When one Bi adatom at the A step of Zn(0001), the step with a square microfacet is calculated with transition-state theory on RPBE with r2SCAN+rVV10's prefactor (remark: the same calculation in r2SCAN+rVV10 missed its lab check on barriers; only a scale, as the barrier is under 3 kT), the step-edge exchange rate per path for adatom descent at 25 °C is 2.3e+11 s⁻¹, the step-edge exchange rate per path for adatom descent at 100 °C is 3.4e+11 s⁻¹, the step-edge exchange rate per path for adatom descent at 250 °C is 5.1e+11 s⁻¹ and the step-edge exchange rate per path for adatom descent at 400 °C is 6.3e+11 s⁻¹.

We ran transition-state theory on r2SCAN+rVV10 on Ir/Ir(111), single adatom at a B-type step with alternating Ir and Ti edge atoms (remark: this method missed its lab check on barriers; the adatom is metastable, as it's lower once it enters or rearranges the surface; the added element's arrangement is assumed; the prefactor is assumed, and may be tenfold off) and found that its step-edge exchange rate per path for adatom descent at 25 °C is 1.2e+09 s⁻¹, its step-edge exchange rate per path for adatom descent at 100 °C is 5.7e+09 s⁻¹, its step-edge exchange rate per path for adatom descent at 250 °C is 3.3e+10 s⁻¹ and its step-edge exchange rate per path for adatom descent at 400 °C is 8.7e+10 s⁻¹.

When one Co adatom at the A step of Rh(111), the step with a square microfacet is calculated with transition-state theory on RPBE with PBEsol's prefactor (remark: the same calculation in r2SCAN+rVV10 missed its lab check on barriers; the prefactor is assumed, and may be tenfold off), the step-edge exchange rate per path for adatom descent at 25 °C is 140000 s⁻¹, the step-edge exchange rate per path for adatom descent at 100 °C is 4.1e+06 s⁻¹, the step-edge exchange rate per path for adatom descent at 250 °C is 2e+08 s⁻¹ and the step-edge exchange rate per path for adatom descent at 400 °C is 1.7e+09 s⁻¹.

When an isolated Ru adatom at a close-packed step edge of Ag(100) is calculated with transition-state theory on r2SCAN+rVV10 (remark: this method missed its lab check on barriers; the adatom is metastable, as it's lower once it enters or rearranges the surface; the prefactor is assumed, and may be tenfold off), the step-edge exchange rate per path for adatom descent at 25 °C is 1.6e+07 s⁻¹, the step-edge exchange rate per path for adatom descent at 100 °C is 1.9e+08 s⁻¹, the step-edge exchange rate per path for adatom descent at 250 °C is 3.2e+09 s⁻¹ and the step-edge exchange rate per path for adatom descent at 400 °C is 1.6e+10 s⁻¹.